{"compound": "perovskite SrHfO3 with 1 In for Hf and 1 Ta for Hf in 8 formula units", "system": "lowest arrangement found, stress-free, space group P-1, pseudocubic axes a ≤ b ≤ c", "method": "PBEsol on r2SCAN+rVV10 geometries", "remark": "not checked against measurements", "mean Born dynamical charge of tantalum in the a direction [e]": 7.01, "mean Born effective charge Z*_bb of Ta [e]": 7.04, "average dynamical effective charge of tantalum in the c direction [e]": 6.43, "mean Born dynamical charge of indium in the a direction [e]": 3.65, "mean Born effective charge Z*_bb of In [e]": 3.62, "average dynamical effective charge of indium in the c direction [e]": 3.97}